* the reaction N2H4* + F* → NH2NH* + HF* on Mo(321): harmonic transition-state theory on r2SCAN+rVV10//rev-vdW-DF2 (remark: the same calculation in rev-vdW-DF2 missed its lab check on barriers) log10 of the forward reaction rate per site in s⁻¹ at unit coverages and 200 °C -1.2, log10 of the forward reaction rate per site in s⁻¹ at unit coverages and 300 °C 1.4, log10 of the forward reaction rate per site in s⁻¹ at unit coverages and 400 °C 3.2, log10 of the reverse reaction rate per site in s⁻¹ at unit coverages and 300 °C 10.1
* polar orthorhombic (Pca21) Hf0.5Zr0.5O2 with La on 6.25% of the cation sites and P on 6.25% of the cation sites, stress-free, one quasi-random Hf14Zr14La2P2O64 cell, single domain, axis 1 the long one and 3 along the polarization as counted from fluorite: hybrid DFT (HSE06) (remark: not checked against measurements; the polar phase is strongly distorted; a more distorted form of the stress-free polar phase is lower; functionals disagree widely) piezoelectric constant e33 0.58 C m⁻²
* W-site Al in the W(110)/a-HfO₂/W(110) junction enriched in O by 6.2 atoms/nm², electrode plane in contact with the oxide, interface 1, first shell of 2 O + 6 W, defect coverage 8.8×10¹³ cm⁻²: LAK (remark: one site in one model; includes a wider rearrangement of the stack; not checked against measurements) formation energy at the electrode's Fermi level (against fcc Al and bcc W) -1.18 eV
* a-HfO₂ with a surface OH coverage of 6.7 per nm², reaction OH* + HCOOH → O2CH* + H2O, supercell area 1.19 nm², p_gas = 10 Pa: transition-state theory on optB88-vdW//r2SCAN+rVV10 (remark: r2SCAN+rVV10 missed its lab check on sticking probabilities; an upper limit; no saddle was found; one patch of a glass that a learned potential made) log10 of the reaction probability per surface collision at 250 °C 0.0
* clean Ru(0001) surface, reaction [C4H9S]* + AlMe2(OiPr) → Me* + [C4H9S]AlMe(OiPr)* (AlMe2(OiPr) = isopropoxodimethylaluminium) at a full inhibitor layer of butanethiol (bound by BuSH → C4H9S* + ½ H2; 5.7 per nm²), less one molecule per cell,, supercell area 1.57 nm², p_gas = 10 Pa: transition-state theory on optB88-vdW//r2SCAN+rVV10 (remark: not checked against measurements; from a constrained structure, not a true saddle; the product can fall back, so it assumes a further step that takes 1 s; the separated products may be too high; the top may be a constrained point on the way into the layer; with estimated vibrations) log10 of the site-normalised net rate (s⁻¹) at 150 °C, parallel reactions not considered -2.6, log10 of the site-normalised net rate (s⁻¹) at 250 °C, parallel reactions not considered -5.1, log10 of the site-normalised net rate (s⁻¹) at 350 °C, parallel reactions not considered -6.8
* monoclinic (P21/c) HfO2 with La on 6.25% of the cation sites, Si on 3.12% of the cation sites and compensating vacancies on 1.56% of the O sites, stress-free, one quasi-random Hf29La2SiO63 cell: r2SCAN+rVV10 average effective coordination number of La 6.5, mean bond length at La sites 2.364 Å, average effective coordination number of Hf 6.5, mean bond length at Hf sites 2.120 Å, average effective coordination number of Si 4.0, mean bond length at Si sites 1.668 Å
* the reaction Ir(MeCp)(chd)* → Ir(cyclo[C(CH2)CHCHCHCH])(chd)* + H* on Ir(111) precovered with 5.6 NH per nm², 1.61 nm² cell, chd: 1,3-cyclohexadiene: harmonic transition-state theory on r2SCAN+rVV10//rev-vdW-DF2 (remark: the same calculation in rev-vdW-DF2 missed its lab check on clean surfaces' barriers; the layer has a lower arrangement that the search missed; the barrier may be too high, as the path starts above the reactants' lowest state; the search may have missed a lower arrangement of the layer; may be too fast, as any rise to the separated fragments isn't counted) decadic logarithm of the forward rate coefficient in s⁻¹ at 200 °C 2.0, decadic logarithm of the forward rate coefficient in s⁻¹ at 300 °C 3.8, decadic logarithm of the forward rate coefficient in s⁻¹ at 400 °C 5.2, log10 of the unblocked reaction probability per gas-surface encounter at 300 °C (no blocking by the layer) -3.9
* gas-phase dissociative electron attachment e⁻ + Zn(NEtMe) → Zn + NEtMe⁻: B2GP-PLYP-D3(BJ)//ωB97X-D3(BJ) (remark: not checked against measurements) thermodynamic threshold energy at 0 K -0.13 eV
* acid–base equilibrium [Mg(H₂O)₆]²⁺ ⇌ H⁺ + [Mg(OH)(H₂O)₅]⁺ in aqueous medium: ωB97M-V/SMD//B3LYP-D4 with no outer waters and a literature proton hydration energy (remark: this method missed its lab check; the method's mean absolute error on like measurements is 4.1 log units) pKa (25 °C) 10.1, ΔG° of reaction at 25 °C 57.6 kJ/mol
* the gas-phase dissociation HfO(OH)2⁻ → HfO(OH)⁻ + OH: ωB97M-V//ωB97X-D3(BJ) (remark: not checked against measurements) dissociation energy at 0 K 4.90 eV
* α-cristobalite SiO₂(101) slab with a surface F density of 4.9 atoms/nm², O atom (bonded to O and Si of the surface) of adsorbed atomic O, adsorbed at a surface density of 0.61 × 10¹⁴ per cm²: r2SCAN+rVV10 (remark: a bond of the surface opens) O–O bond length to the surface 1.49 Å, adsorbate–substrate bond distance d(O–Si) 1.65 Å, height above the topmost non-hydrogen atom of the adsorbate-free surface -1.1 Å
* hexagonal CsC₈ (space group P6/mmm, hexagonal), structure optimized with r2SCAN: LAK average Fermi velocity 6.90 ×10⁵ m/s
* hexagonal Al₅W (space group P6₃22, hexagonal), chlorine interstitial defect: LAK + defect scattering theory (remark: not checked against measurements; only the initial slope, as a whole at.% may add far less) Tr(Δρ_0)/(3c) (c → 0) 20.4 μΩ cm per at.%
* amorphous InGaZnO4 (cooled at 270 K/ps), O atom (bonded to 1 In, 1 Ga and 1 Zn; to 2 In, 1 Ga and 1 Zn without the defect; 2.32 Å from the defect) at interstitial H (charge -1; as a hydroxyl; nearest metals Zn at 2.5 Å, In at 2.5 Å, In at 2.7 Å, Zn at 2.7 Å and Zn at 2.8 Å): DFT (r2SCAN) (remark: such values missed their lab check; a learned potential made the glass; the structure isn't a minimum in HSE06; it may ionize in a larger cell; metals trap two of the electrons, and in HSE06 such forms are almost never as stable as charge +1; includes a lasting rearrangement of the glass) NQCC C_Q for ¹⁷O 3.69 MHz, asymmetry parameter η of the electric field gradient tensor 0.39
* rocksalt LuBi (space group Fm3̄m, cubic), structure optimized with r2SCAN: r2SCAN with spin–orbit coupling (remark: without dispersion, so weakly bound layers or chains may lie too far apart) ρλ at constant λ 56.8 ×10⁻¹⁶ Ω m²
* amorphous Al2O3 with 7.2 OH per nm², surface O atom (bonded to H, and to Si of the adsorbate; donating an H bond to O; 1.1 Å below the adsorbate-free surface's top heavy atom) beside reacted SiHCl3 (split into Cl2H2OSi (with OH from the slab, with no bond to the surface) and Cl (on Al)), coverage 0.90 per nm²: r2SCAN on r2SCAN+rVV10 geometries (remark: one small patch, and a learned potential made the glass; the surface is metastable, as it has a lower form; other products may be lower) ground-state QTAIM charge of O -1.49 e, QTAIM charge of O in the presence of the core hole, including the hole's charge -0.89 e
* single Sr atom on freestanding graphene with a H-terminated four-atom hole (one C and its three neighbours), one H on each of 6 rim atoms: r2SCAN+rVV10 (remark: this method missed its lab check) adsorption energy at the most stable site, relative to the isolated atom (positive = bound) 2.55 eV, E_TS − E_free atom for penetration through the sheet -1.64 eV, energy of the Sr atom at its global minimum site, bulk Sr as reference -0.58 eV, energy at the through-sheet saddle point with respect to bulk strontium 0.33 eV, relative energy of the deepest site (zero: adatom on pristine sheet) -1.30 eV, energy difference between the penetration transition state and an adatom on the pristine sheet, positive if the transition state is higher -0.39 eV
* reaction Co(tmeda)(C2H5)Cl* → Co(tmeda)Cl* + C2H5* on Al/Co-terminated CoAl(110), tmeda: tetramethylethylenediamine: harmonic transition-state theory on optB88-vdW//rev-vdW-DF2 (remark: the same calculation in rev-vdW-DF2 missed its lab check on barriers; the program warned about an electronic state; a lower path, on which other bonds change too, may exist; no saddle, as the path falls straight to the products) decadic logarithm of the forward rate coefficient in s⁻¹ at 200 °C 10.5, decadic logarithm of the forward rate coefficient in s⁻¹ at 300 °C 11.0, decadic logarithm of the forward rate coefficient in s⁻¹ at 400 °C 11.4
* the intrinsic stacking fault on (111) in a random fcc Cu0.75Pd0.25 alloy, without segregation: RPBE on r2SCAN geometries (remark: the same calculation in r2SCAN missed its lab check) fault energy 46.9 mJ/m²
* hydrogenated amorphous carbon (a-C:H) with 36% H (modelled as C96H54), one H2 molecule, at one cell's lowest site, centred 2.8 Å from the nearest atom of the undisturbed glass, closest contact H to H 2.56 Å, at rest: r2SCAN+rVV10 (remark: the glass is a bond-switching model) QTAIM charge of the molecule 0.00 e, molecular bond distance d_mol 0.747 Å, maximum host-atom displacement 0.03 Å, deformation energy of the glass 0.00 eV
* amorphous Si₃N₄, surface groups: 4.3 NH₂/nm² + 4.3 NH/nm², reaction RuCpEt(CO)2 → Ru(C5H5)Et(CO)* + CO (RuCpEt(CO)2 = dicarbonyl(cyclopentadienyl)(ethyl)ruthenium), 1.16 nm² supercell: ωB97M-V//r2SCAN+rVV10 (remark: r2SCAN+rVV10 missed its lab check on barriers; an approximate top, which may be no true saddle; its edge-sharing tetrahedra may be unusually reactive; one patch of a glass that a learned potential made; the slab has a lower form) energy barrier with respect to the adsorbed state 2.03 eV, transition-state energy referenced to the reactants at infinite separation 1.16 eV
* cubic TiC (space group Fm3̄m, cubic), randomly distributed H_C substitutional defects, concentration 6% on the carbon sublattice, 2.9 per 100 sites overall: DFT-PBEsol rms displacement u_rms of atoms from their lattice sites 0.05 Å, largest principal strain against the perfect crystal at equal volume (in any cell, uncertain by up to 2 points) 0.1 %
* hexagonal NaPt₃B (space group P6/mmm, hexagonal), structure optimized with r2SCAN: hybrid DFT (HSE06) ballistic conductance per unit area across the (0001) plane 0.518 ×10¹⁵ S/m², ballistic conductance per unit area across the (101̄0) plane 0.458 ×10¹⁵ S/m², ballistic conductance per unit area across the (112̄0) plane 0.474 ×10¹⁵ S/m², ballistic conductance per unit area across the (101̄1) plane 0.537 ×10¹⁵ S/m²
* tetragonal BaTiO₃ (space group P4mm, tetragonal), substitutional ruthenium impurity at the titanium site: hybrid DFT (HSE06) (remark: the perfect host is probably unstable at 0 K) shortest Ru–O bond length, q = +1 1.85 Å, Ru off-site displacement, q = +1 0.13 Å, shortest Ru–O bond length, q = 0 1.93 Å, Ru off-site displacement, q = 0 0.14 Å, shortest Ru–O bond length, q = -1 2.04 Å, Ru off-site displacement, q = -1 0.13 Å